Computed values

1. V_O near the SiO₂/Si(110) interface, at a depth of 3.5 Å in amorphous SiO₂ from interface 1, 2-fold coordinated by Si: TASK (remark: one site in one model; not converged with the cell's size; the same calculation in HSE06 missed its lab check) U_eff (q = +1) -1.08 eV
2. amorphous indium gallium zinc oxide with an atomic ratio of In:Ga:Zn = 1:3:6, Zn atom (neighbours O at 1.90, 1.95, 1.97 and 2.10 Å; nearest metal Zn at 2.75 Å), no defects, quench #2: HSE06 ΔSCF on r2SCAN geometries (remark: not checked against measurements; a learned potential made the glass) core-electron binding energy shift ΔCEBE of Zn 2p from the Zn mean in the defect-free film 0.01 eV
3. gaseous WH2F⁺, triplet, cation of: fluorodihydridotungsten: ωB97X-D3(BJ) Hirshfeld partial charge on tungsten 1.08 e, Hirshfeld charge per H atom -0.02 e, Hirshfeld partial charge on fluorine -0.05 e, Hirshfeld spin population ρ_spin(W) 1.99, Hirshfeld spin population per H atom 0.01, Hirshfeld spin population ρ_spin(F) 0.00
4. rutile (titanium(IV) oxide), Cr_{Ti} defect: DD-RSH-CAM Cr–O nearest-neighbour bond length for charge -1 1.99 angstrom, displacement of Cr from the lattice site in charge state -1 0.00 angstrom, Cr–O nearest-neighbour bond length for charge -2 1.96 angstrom, displacement of Cr from the lattice site in charge state -2 0.02 angstrom
5. amorphous InGaZnO4, O atom (bonded to 1 In and 2 Ga; 2.66 Å from the defect) at an O vacancy holding two H (charge +2; as one H on metal and a hydroxyl; the missing O was bonded to 1 In, 1 Ga and 1 Zn; nearest metals Zn at 1.9 Å, Ga at 2.0 Å, In at 2.5 Å, Ga at 2.7 Å and Ga at 3.1 Å): HSE06 on r2SCAN geometries (remark: such values missed their lab check; a learned potential made the glass) ¹⁷O C_Q 5.09 MHz
6. 2H-MoS2 in P63/mmc, Li on Mo's site: DFT-HSE06 transition level ε(-/0) measured from the VBM 0.13 eV, transition level ε(-/0) measured down from the CBM 1.32 eV
7. zinc-blende GeSi in F-43m, O on Ge's site, ordered model, neutral, O relaxed off the site, like an interstitial beside a vacancy: DFT-PBEsol (remark: from a small supercell, whose images affect the defect strongly) O–Si distance for the 2 nearest Si atoms among the neighbors of O and of its initial site 1.70 angstrom, d(O–Si) for the 3rd–4th closest Si atoms among the neighbours of O and of its original site 3.03 angstrom
8. NH₃ adlayer on the Si-terminated NbSi₂(10-12) surface, lateral cell area: 1.53 nm²: optB88-vdW//rev-vdW-DF2 (remark: not checked against measurements; the surface itself rearranges; at best metastable in rev-vdW-DF2) average adsorption energy per adsorbate at a coverage of 4.6 nm⁻² (negative if bound) -0.51 eV
9. α-gallium mononitride, (Zn_{Ga} + Hᵢ) complex, charge 0, atom: N with 1 H at 1.02 Å and 3 Ga at 1.95 Å, 1.0 Å from the defect: HSE06 ΔSCF on r2SCAN geometries (remark: such values missed their lab check) N 1s core-level shift relative to the perfect crystal 0.88 eV
10. TiN(111), with a full layer of F in the places of the next N, butanethiol adsorbed, 0.93 nm² cell, gas at 10 Pa: transition-state theory on optB88-vdW//r2SCAN+rVV10 (remark: not checked against measurements) log10(θ) at adsorption-desorption equilibrium for the intact molecule, 250 °C, reactions ignored -7.9
11. B3-type AlN with cation-site occupancies of 8.33% Ca and 8.33% Si, stress-free, Al₄₀Ca₄Si₄N₄₈ SQS supercell, one configuration: r2SCAN+rVV10 (remark: not checked against measurements) lattice constant a 4.416 angstrom
12. c-boron monoarsenide, Ge_{B} defect, in the q = +1 charge state: HSE06 (partly with r2SCAN force constants) + T-matrix (remark: not checked against measurements; from a small supercell, whose images affect the defect strongly) phonon-scattering resonance frequency f_res 3.8 THz
13. the aqueous cleavage of the Si-Si bond of Si(OH)F-Si on an edge of a ten-atom cage cut from silicon and capped with H, as on a (100) face (a cluster model of silicon) by F⁻, 3 further explicit waters, etchant at 1 mol/L, associative path: ωB97M-V/SMD//B3LYP-D4 (remark: this method missed its lab check) free energy of activation ΔG_act (25 °C, max. rise from reactants or any prior minimum) 20.4 kJ mol⁻¹, common logarithm of the transition-state theory (TST) rate per bond per second in 1 molar etchant at 25 °C 9.2, dilute-limit log k at 25 °C (k = second-order Eyring rate constant per bond in M⁻¹ s⁻¹) 9.3
14. gas-phase ion-pair formation e⁻ + RhMeF → RhMe⁺ + F⁻ + e⁻: ωB97M-V//ωB97X-D3(BJ) (remark: not checked against measurements) thermodynamic energy threshold E_thr at 0 K 8.23 eV
15. the reaction CH2OH* → HCHO* + H* on Ir(211): rev-vdW-DF2 (remark: not checked against measurements) reaction energy with each species adsorbed separately -0.47 eV
16. nickel monosilicide in Pnma, (110) face, outer planes as cut: Si/Ni2/Si/Si at depths of 0.0/0.5/1.0/1.4 Å, axes: 5.2 × 3.4 × 5.6 Å: RPBE//rev-vdW-DF2 (remark: not checked against measurements) surface energy σ 1.7 J/m^2
17. gas-phase dissociative electron attachment e⁻ + SiBr(OMe) → Si(OMe) + Br⁻: r2SCAN-D4//ωB97X-D3(BJ) (remark: not checked against measurements) thermodynamic energy threshold E_thr at 0 K 0.65 eV
18. *CH₃CHCH₂ → *CH₂CHCH₂ + *H on the Al/Rh-terminated RhAl(110) facet: harmonic transition-state theory on RPBE//rev-vdW-DF2 log10 of the rate constant of the forward reaction in s⁻¹ at 200 °C 5.2, log10 of the rate constant of the forward reaction in s⁻¹ at 300 °C 6.5, log10 of the rate constant of the forward reaction in s⁻¹ at 400 °C 7.4, base-10 logarithm of the per-site reverse rate constant in s⁻¹ at 300 °C and unit coverages 6.3, log10 of the probability of reaction per surface impingement from the gas at 300 °C -9.4
19. gas-phase dissociative ionization e⁻ + Ge(OMe)3 → Ge(OMe)2 + OCH3⁺ (rearranged) + 2 e⁻: r2SCAN-D4//ωB97X-D3(BJ) (remark: not checked against measurements) thermodynamic energy threshold E_thr at 0 K 8.95 eV
20. rutile tin(IV) oxide in P4₂/mnm, F_{O} defect, charge +1, defect conc. 1E20 cm-3, w/o free-carrier scattering: PBEsol (partly with r2SCAN force constants) + T-matrix and Boltzmann transport (remark: the same calculation in r2SCAN missed its lab check on dopants that give free carriers; the defect's scattering is probably a little low) average defect scattering rate of 1.5 THz phonons from the force-constant difference alone 0.24 ns⁻¹, average defect scattering rate of 2 THz phonons from the force-constant difference alone 1.1 ns⁻¹, average defect scattering rate of 3 THz phonons from the force-constant difference alone 16 ns⁻¹, average defect scattering rate of 4 THz phonons from the force-constant difference alone 11 ns⁻¹, average defect scattering rate of 6 THz phonons from the force-constant difference alone 31 ns⁻¹, average defect scattering rate of 8 THz phonons from the force-constant difference alone 29 ns⁻¹
21. amorphous indium gallium zinc oxide with an atomic ratio of In:Ga:Zn = 1:1:2, Zn atom (bonded to 4 O at 1.92 to 2.07 Å), no defects, quench #5: r2SCAN with semicore states (remark: such values missed their lab check; a learned potential made the glass) ⁶⁷Zn C_Q -21.2 MHz
22. oxygen vacancy in amorphous In–Ga–O (In:Ga = 2:1), 180-atom supercell, sample 3: DFT-r2SCAN (remark: a learned potential made the glass; not checked against measurements) macroscopic migration barrier, highest saddle on the easiest long-range path minus deepest-site energy, q = +2 1.10 eV
23. the gas-phase dissociative electron attachment e⁻ + PH2(OtBu) → PH(OtBu) + H⁻: ωB97M-V//ωB97X-D3(BJ) (remark: not checked against measurements) thermodynamic energy threshold E_thr at 0 K 2.48 eV
24. 2-atom Rh cluster on Ru(0001), with a full layer of H in fcc hollows, lowest-energy isomer located, incl. any surface reaction: r2SCAN+rVV10 (remark: this method missed its lab check; it reacts with the surface, and a lower structure may well be missing) binding energy per atom relative to isolated adatoms (positive = bound) 0.50 eV, energy per atom above the bulk-metal reference 1.29 eV, per-atom atomisation energy of the adsorbed cluster into gas-phase atoms, leaving the clean slab 4.50 eV